{"compound": "CdZn₄Se₅ (cadmium zinc selenide)", "space_group": "I4̄m2", "method": "DFT (r2SCAN)", "λ (r2SCAN, 0.05 holes/atom)": 0.123, "Allen–Dynes log-average phonon frequency (0.05 holes/atom, r2SCAN) [meV]": 11.4, "Tc (anisotropic, r2SCAN, 0.05 holes/atom) [K]": 0.0, "r2SCAN superconducting transition temperature at a doping of 0.05 holes per atom [K]": 0.0}
{"compound": "Heusler Ni2HfAl", "space_group": "Fm-3m", "method": "DFT (r2SCAN)", "intermediate principal plasma energy normalized to the largest": 1, "solar absorptivity of a planar surface [%]": 46, "visible light transmittance of a film 10 nm thick [%]": 33, "plasmonic quality factor −ε1/ε2 at 633 nm": 0.00, "R at 633 nm [%]": 33, "absolute reflectance anisotropy between polarizations at 633 nm [points]": 0}
{"compound": "CaRh₂Si (calcium rhodium silicide)", "space_group": "Pnma", "system": "(110) surface plane", "method": "DFT (r2SCAN)", "electron work function [eV]": 3.7}
{"compound": "ZnMo₂O₇ (zinc molybdenum oxide)", "space_group": "P2₁", "method": "hybrid DFT (HSE06)", "HSE06 birefringence at 193 nm": 0.462, "refractive index n at 193 nm from the HSE06 band structure": 2.16}
{"compound": "MgCu₂SiTe₄", "space_group": "I4̄2m", "method": "hybrid DFT (HSE06)", "calculated smallest direct band-gap energy Eg,dir [eV]": 1.65, "calculated Eg^SOC [eV]": 1.35}
{"compound": "Al₄SbAs₃", "space_group": "P4̄3m", "method": "HSE06 with spin-orbit coupling", "minimum direct gap minus fundamental gap from HSE06 with spin-orbit coupling [eV]": 0.00, "SOC-induced band gap narrowing (HSE06) [eV]": 0.15}
{"compound": "InSbTe₂", "space_group": "R3m", "method": "DFT (r2SCAN)", "volume [Å³ per atom]": 34}
{"compound": "chalcopyrite magnesium germanium diphosphide", "system": "temperature: 100", "method": "Boltzmann equation in the hybrid HSE06", "average κL at 100 K (HSE06, BTE) [W m-1 K-1]": 109.70, "κL along the lowest-κ direction at 100 K (HSE06, BTE) [W m-1 K-1]": 105.36, "ratio of largest to smallest principal lattice thermal conductivity at 100 K from the phonon Boltzmann equation at the HSE06 level": 1.12, "average fractional linewidth Γ/ω at T = 100 K from the HSE06 phonon BTE [%]": 0.13, "relative coherence contribution to the lattice thermal conductivity at 100 K (BTE, HSE06) [%]": 0.19}